Simulation summary

compound & symmetry & system & theory & result & measured \\
\hline
SrYAuSe3 & P21/m, monoclinic & - & HSE06 & a 8.356 Å; unit-cell parameter b 4.135 Å; lattice constant c 9.356 Å; crystal density 6.471 g cm⁻³; mean nearest-neighbour (NN) spacing 2.796 Å; lattice parameter β (conventional cell) 104.3 deg & - \\
MgSnZn2O4 & Cm, monoclinic & - & PBEsol & a 12.00 Å; unit-cell parameter b 3.352 Å; lattice constant c 5.597 Å & - \\
SrCu3 & C2/m, monoclinic & Ca-for-Sr substitution (20-fold site), 1 in 9 & r²SCAN & a 9.193 Å; unit-cell parameter b 5.308 Å; lattice constant c 8.993 Å; doped-site bond distance d_avg, averaged over the 20 nearest neighbours 3.236 Å; change in average atomic volume -1.074 % & - \\
cadmium metavanadate (CdV2O6) & Amm2, orthorhombic & - & HSE06 & a 5.173 Å; unit-cell parameter b 5.888 Å; lattice constant c 10.19 Å; crystal density 3.321 g cm⁻³; mean nearest-neighbour (NN) spacing 1.770 Å; mean nearest-neighbour distance of V 1.595 Å & CdV2O6 (C2/m): density 4280 kg/m³ \\
ScAg8 & I4/mmm, tetragonal & - & r²SCAN & a 8.754 Å; lattice constant c 4.159 Å; crystal density 9.461 g cm⁻³; mean nearest-neighbour (NN) spacing 2.909 Å; shortest nearest-neighbor distance 2.905 Å & - \\
GdCuGe & P63/mmc, hexagonal & - & PBEsol & a 4.190 Å; lattice constant c 7.468 Å & - \\
CdI2-type zirconium ditelluride & - & Pt-for-Zr substitution, 1 in 9 & rVV10 & a 4.000 Å; lattice constant c 6.749 Å; doped-site bond distance d_avg, averaged over the 6 nearest neighbours 2.814 Å; change in average atomic volume -0.586 % & - \\
MgHfO3 & R-3 & - & r²SCAN & a 5.303 Å; lattice constant c 14.11 Å & - \\
BaPtGa2 & R-3m & Y substituting for Ba, 1 in 8 & r²SCAN & a 4.290 Å; lattice constant c 17.75 Å; doped-site bond distance d_avg, averaged over the 20 nearest neighbours 3.768 Å; change in average atomic volume -2.412 % & - \\
GeBrAt & P3m1, trigonal & Se-for-At substitution, 1 in 9 & r²SCAN+rVV10 & a 4.117 Å; lattice constant c 6.653 Å; doped-site bond distance d_avg, averaged over the 3 nearest neighbours 2.562 Å; change in average atomic volume -3.141 % & - \\
Ti2SiSb3 & P-4m2, tetragonal & - & r²SCAN & a 3.799 Å; lattice constant c 8.250 Å & - \\
Ti4Al3 & - & (0001) slab, about 11 Å thick & PBEsol & a 7.582 Å; mean nearest-neighbour (NN) spacing 2.713 Å; thickness between the outermost atoms 9.053 Å & - \\
In3GaTe4 & Cmmm, orthorhombic & Pb-for-Ga substitution, 1 in 4 & r²SCAN & a 8.787 Å; unit-cell parameter b 12.33 Å; lattice constant c 4.387 Å; doped-site bond distance d_avg, averaged over the 6 nearest neighbours 3.180 Å; change in average atomic volume 1.970 % & - \\
CoAu5InSn & Pm, monoclinic & - & PBEsol & a 5.044 Å; unit-cell parameter b 4.600 Å; lattice constant c 5.970 Å; crystal density 15.32 g cm⁻³; mean nearest-neighbour (NN) spacing 2.797 Å; average distance between In and its 12 nearest neighbours 2.905 Å & - \\
InSeO3F & P21/m, monoclinic & - & HSE06 & a 4.250 Å; unit-cell parameter b 6.766 Å; lattice constant c 6.326 Å & - \\
Ni5As & C2/m, monoclinic & - & r²SCAN & a 5.038 Å; unit-cell parameter b 6.959 Å; lattice constant c 7.575 Å & - \\